Simulation summary

Ca2Ni4SiP3 (space group P4mm, no. 99) was studied in r²SCAN, where its elastic constant (C11) equals 236 GPa, its elastic constant (C12) equals 47.5 GPa, its elastic constant (C13) equals 80.3 GPa, its elastic constant (C33) equals 214 GPa, its elastic constant (C44) equals 91.3 GPa and its elastic constant (C66) equals 52.3 GPa.

Ca2PdAuAl4 (space group Amm2, no. 38) was studied in r²SCAN, where its interband ε2 (0.5 eV) equals 60, its interband ε2 (0.75 eV) equals 35, its interband ε2 (1 eV) equals 27, its interband ε2 (1.25 eV) equals 16, its interband ε2 (1.5 eV) equals 13 and its interband ε2 (2 eV) equals 15.

MgCd3(SeO3)4 (space group P-1) was studied in r²SCAN, where its mean Bader basin volume (Mg) equals 4.7 Å³, its mean Bader basin volume (Cd) equals 14.7 Å³, its mean Bader basin volume (Se) equals 17.2 Å³ and its mean Bader basin volume (O) equals 14.6 Å³.

Within r2SCAN+rVV10, Cs3RbAu6S5 (space group P31m) is found to have a mean Bader charge (Cs) of 0.81 e, a mean Bader charge (Rb) of 0.84 e, a mean Bader charge (Au) of -0.03 e and a mean Bader charge (S) of -0.63 e.

RbSr2CoO4 (space group Cmcm, no. 63) was studied in r2SCAN+U, where its mean spins with what they induce (Co) equals 4 μB.

BaCu10P4 (space group C2/m, no. 12) was studied in r²SCAN, where its elastic constant (C46) equals -5.7 GPa.

Within r²SCAN, K4Ti2(O2)2F8·H2O (space group C2/c, no. 15) is found to have a nearest neighbours (O–H) of 0.97 Å, a nearest neighbours (O–O) of 1.45 Å, a nearest neighbours (H–F) of 1.86 Å, a nearest neighbours (Ti–F) of 1.88 Å and a nearest neighbours (K–F) of 2.58 Å.

TlBa2Cu2CmO7 (space group Pmm2, no. 25) was studied in r2SCAN+U, where its nearest neighbours (Cu–O) equals 1.95 Å, its nearest neighbours (Tl–O) equals 2.11 Å, its nearest neighbours (Cm–O) equals 2.46 Å and its nearest neighbours (Ba–O) equals 2.63 Å.

Within r²SCAN, Hf2Pt9Bi (space group P4/mmm) is found to have an absorption of a small sphere in water (400 to 700 nm) of 7.7 μm²/μm³ and an absorption of a small sphere in water (700 to 1350 nm) of 2.5 μm²/μm³.

Within r²SCAN, Zr3FeSi3 (space group C2/m, no. 12) is found to have a shear modulus of 95.2 GPa, a Young's modulus of 235 GPa, a Poisson ratio of 0.23, a density of 5.88 g/cm³, a hydrostatic bulk modulus of 147 GPa and a universal anisotropy index of 0.41.

Ag(HF2)F3 (space group P-1, no. 2) was studied in r2SCAN+rVV10 shifted to the HSE06 gap, where its refractive index at 589 nm (along a) equals 1.86, its refractive index at 589 nm (at 37° from c) equals 2.05 and its refractive index at 589 nm (at 49° from b) equals 2.39.

La2ScPd4Sb3 (space group P-4m2) was studied in r²SCAN, where its energy of formation equals -1.03 eV/atom.

Sc2Cu2Ga3 (space group Cmcm, no. 63) was studied in r²SCAN, where its permittivity at 633 nm (ε1) equals -0.59 and its permittivity at 633 nm (ε2) equals 21.

Within r2SCAN+rVV10, C14H12CdO7 (space group Ima2, no. 46) is found to have a nearest neighbours (H–O) of 0.98 Å, a nearest neighbours (H–C) of 1.08 Å, a nearest neighbours (C–O) of 1.25 Å, a nearest neighbours (C–C) of 1.38 Å and a nearest neighbours (Cd–O) of 2.25 Å.

Y12Co6Te (space group Im-3) was studied in r²SCAN, where its states at the Fermi level per eV per atom of its element (Y 4d) equals 0.54, its states at the Fermi level per eV per atom of its element (Co 3d) equals 0.43, its states at the Fermi level per eV per atom of its element (Te 5s) equals 0.028 and its states at the Fermi level per eV per atom of its element (Te 5p) equals 0.13.

Within r²SCAN, Ba2Mg5Ag5 (space group Pmmm, no. 47) is found to have a bulk modulus of 42 GPa.

Within r²SCAN, Zr2NbIn (space group P4/mmm, no. 123) is found to have a unscreened plasma energy of free electrons of 3.67 eV, a least unscreened plasma energy over polarisations of 3.40 eV, a lowest plasmon of 16.08 eV, a plasmonic quality −ε1/ε2 at 633 nm of 0.05, a sunlight absorbed by an opaque piece of 40 % and a daylight through a 10 nm film of 21 %.

BiHgN (space group P-1) was studied in r2SCAN+rVV10, where its nearest neighbours (N–N) equals 1.10 Å, its nearest neighbours (Bi–Hg) equals 2.95 Å and its nearest neighbours (Hg–Hg) equals 3.02 Å.

YPdSn2 (space group P4/nmm) was studied in r²SCAN, where its electrons per atom (filled shells, Sn 5p) equals 2.8 and its band centre from the Fermi level (filled shells, Sn 5p) equals -3.16 eV.

Within r²SCAN, FePt2Zn (space group I4/mmm, no. 139) is found to have a states at the Fermi level of 0.21 per eV per atom.

L12 Pt3In (space group Pm-3m) was studied in r²SCAN, where its interband ε2 (3 eV) equals 14 and its interband ε2 (5 eV) equals 7.2.

Within r2SCAN shifted to the HSE06 gap + SOC, BiC3N3H6S6 (space group P-1) is found to have a refractive index at long wavelengths of 2.32, an electronic permittivity of 5.37, a refractive index at 589 nm of 2.53, a birefringence at long wavelengths of 0.324, a birefringence at 589 nm of 0.407 and a Abbe number of 6.5.

Within r²SCAN, Ca6Pd2Al (space group Immm, no. 71) is found to have a states at the Fermi level of 0.56 per eV per atom.

AuGa2Se4 (space group P-42m, no. 111) was studied in r2SCAN+rVV10, where its band centre from the Fermi level (filled shells, Se 4p) equals -3.02 eV.

Rb3InBr6 (space group P21/c, no. 14) was studied in r2SCAN+rVV10, where its nearest neighbours (In–Br) equals 2.68 Å and its nearest neighbours (Rb–Br) equals 3.28 Å.

Within r²SCAN, Zr2MoO4(PO4)2 (space group Pbcn, no. 60) is found to have an energy of formation of -2.86 eV/atom.

CsTlCoCl6 (space group C2, no. 5) was studied in r2SCAN+U+rVV10, where its mean electron mass equals 2.40 m_e.

LaY2Pd (space group P4/mmm, no. 123) was studied in r²SCAN, where its resistivity times mean free path along worst axis equals 37.0 ×10⁻¹⁶ Ω m².

Within r²SCAN, Ti2AuGa (space group P4/mmm, no. 123) is found to have a resistivity times mean free path along worst axis of 34.9 ×10⁻¹⁶ Ω m².

Within r2SCAN + SOC, AgBSe2 (space group C2/c, no. 15) is found to have a r2SCAN gap with the coupling of 1.39 eV.

Within r2SCAN+U+rVV10 shifted to the HSE06 gap, GaV2Cl6 (space group C2/m, no. 12) is found to have a refractive index at long wavelengths of 2.16, an electronic permittivity of 4.67, a refractive index at 589 nm of 2.73, a birefringence at long wavelengths of 0.467, a birefringence at 589 nm of 1.126 and an onset of direct absorption at 1 per μm of 1.76 eV.

CrIrSbO6 (space group P42nm, no. 102) was studied in r2SCAN+U shifted to the HSE06 gap, where its refractive index at 589 nm (across c) equals 1.87 and its refractive index at 589 nm (along c) equals 1.67.